Computed values

PBEsol on HSE06 geometries predicts that a Ga atom occupying an Al lattice site next to an Y atom occupying an Al lattice site in w-AlN (charge +1, spin 1/2, about C1 symmetry, nucleus: Al with 4 N at 1.85 to 1.90 Å, 5.23 Å from the atom with the most spin) (remark: the isotropic part lacks core polarization) has an isotropic ²⁷Al HFCC of 2.40 MHz and a b(²⁷Al) = (A_∥ − A_iso)/2 of -0.19 MHz.
r²SCAN on HSE06 geometries predicts that a Mg atom occupying an Al lattice site next to a N atom occupying an O lattice site in sapphire (Al2O3) (charge +1, spin 1/2, about C1 symmetry, nucleus: Al with 6 O at 1.83 to 1.98 Å, 2.84 Å from the atom with the most spin) (remark: the isotropic part lacks core polarization) has an isotropic ²⁷Al HFCC of 19.7 MHz and a b(²⁷Al) = (A_∥ − A_iso)/2 of 2.41 MHz.